DFT results

formula & space group & functional & remark & result \\
\hline
siderotil (FeSO$_4$·5H$_2$O) & - & r2SCAN+rVV10 & - & volume per atom 8.4 Å3/atom \\
AgTaS3 & Pnma & r2SCAN & - & ΔH$_f$ -0.76 eV/atom \\
Ni$_3$Ba$_6$O$_{10}$ & No. 44 & r2SCAN & the magnetic order is undecided & maximum local moment m$_{max}$ 1.15 μ_B; J$_s$ 0.09 T; absolute value of the spin polarization at E$_F$ 82 %; min(E$_{non}$-FM) − E$_{FM}$ 0.4 meV per magnetic atom \\
NbMg$_2$N$_3$(314) slab & No. 63 & r2SCAN & - & surface energy γ 1.72 J/m² \\
NiHf$_2$Ge & No. 11 & r2SCAN & - & theoretical VBM–CBM gap 0.00 eV \\
YIn4N5 & R-3m & r2SCAN & - & volume per atom 13.0 Å3/atom \\
Co$_3$TeO$_5$ & No. 139 & r2SCAN+U+rVV10 & - & mass per unit volume 6.38 g/cm3; decomposition energy ΔE$_d$ (compound minus competing phases) 281 meV/atom; density of states at the Fermi energy 0.24 per eV per atom \\
Mg$_4$CN$_4$ & No. 62 & diffusion Monte Carlo on cohesion (with LDA's fixed nodes) & - & DMC cohesive energy 4.41 eV/atom \\
MnLiP & No. 166 & HSE06 & - & theoretical lowest direct bandgap 1.79 eV \\
SnTa$_4$As$_5$ & No. 1 & r2SCAN+rVV10 & - & theoretical VBM–CBM gap 0.00 eV \\
Cr$_2$Y$_2$S$_5$ & No. 61 & r2SCAN+rVV10 & - & volume per atom 19.8 Å3/atom \\
HfFeNiO$_5$ & No. 14 & r2SCAN+U+rVV10 & - & magnetic moment per atom 0.12 μB/atom \\
AuTiP & No. 12 & r2SCAN+rVV10 & - & mass per unit volume 9.38 g/cm3; decomposition energy ΔE$_d$ (compound minus competing phases) 74 meV/atom; E$_{coh}$ per atom 4.91 eV/atom; density of states at the Fermi energy 0.49 per eV per atom \\
Be$_4$SiO$_3$N$_2$ & No. 119 & r2SCAN & - & magnetic moment per atom 0.00 μB/atom \\
GeTa$_2$O$_6$ & No. 15 & r2SCAN & - & ΔH$_f$ -2.69 eV/atom \\
Ga$_2$FeMnTh & No. 119 & r2SCAN & - & magnetic moment per atom 0.24 μB/atom \\